DFT results

| Crystal | Space group | System | Functional | Remark | Result | lab value |
|---|---|---|---|---|---|---|
| Ga₂CO | R3m, no. 160 | - | PBEsol | without LO-TO splitting | maximum zone-center phonon frequency (no LO-TO splitting) 667 cm⁻¹ | - |
| muriate of potash | - | (001) thin film, approx. thickness 12 Å, Au instead of the outermost K | HSE06 | - | calculated E_gap 2.05 eV | - |
| ordered Hf₀.₇₅Ti₀.₂₅N | Pm3̄m, no. 221 | - | SevenNet-l3i5 (machine-learned potential) | - | Debye temperature derived from elastic moduli 483.2 K | - |
| TiGe₂O₆ | C2, no. 5 | - | MS2 | doubtful: it includes the strain energy of another functional's geometry | formation enthalpy -2.07 eV per atom | - |
| galena (PbS) | Fm-3m | (001) surface, 8.9 Å film | HSE06 | - | calculated E_gap 1.44 eV | bulk PbS (Fm-3m): band gap 0.4 eV (298 K) |
| titanium vanadium oxide (TiVO₃) | R3c, no. 161 | neutral Ti-on-vanadium antisite defect, 40 atoms per supercell, pure elements as reference | AM05 | not the ground state; doubtful: it includes the strain energy of another functional's geometry | formation energy -2.01 eV | - |
| ZrWS₂Te₂ | P6̄m2, no. 187 | Sb substitutional on Te, 1/8 substitution | SevenNet-0 (machine-learned potential) | doubtful: it includes the strain energy of another functional's geometry | substitutional energy 0.54 eV | - |
| Hf₆CN₅ | C2/m, no. 12 | (100)-oriented surface, d_slab = 6.8 Å | PBEsol | - | E_vac − E_F 2.31 eV | - |
| silver cadmium vanadium oxide (AgCdVO₄) | Pnma, no. 62 | - | r2SCAN | - | calculated largest gap near E_F 2.251 eV; calculated HOMO-LUMO energy gap ΔE_HL 2.251 eV | - |
| ordered WSi₀.₅Ge₁.₅ | Amm2, no. 38 | (010)-oriented surface, d_slab = 4.7 Å | PBE | - | density of states within about 0.2 eV of the Fermi energy 0.621 states/eV per atom | - |
| SnSb₂Se₂Te₂ | R3m, no. 160 | - | rVV10 | - | bulk modulus K 36 GPa | - |
| Hg₃Cd₃S₂Se₄ | P3m1, no. 156 | - | PBEsol | - | formation enthalpy -0.38 eV per atom | - |
| wurtzite aluminium arsenide | P6₃mc, no. 186 | (101̄0)-oriented surface, d_slab = 10.4 Å | WC | - | E_vac − E_VBM 5.37 eV | AlAs (F-43m): ionisation energy 6 eV |
| KNaLi2Se2 | P4mm | P substituting for Se (site 1 of 2), under +1% of biaxial strain in the (001) plane, 12.5% P | PBE | - | total spin magnetic moment of the cell 1 μB; largest on-site spin moment 0.402 μB | - |
| Pb₆SeTe₅ | P3̄m1, no. 164 | - | PBEsol | doubtful | reciprocal of the direction-averaged inverse hole effective mass 0.101 m_e | - |
| intermetallic MgHf | R3̄m, no. 166 | - | PBEsol | - | density of states within about 0.4 eV of the Fermi energy 0.756 states/eV per atom | - |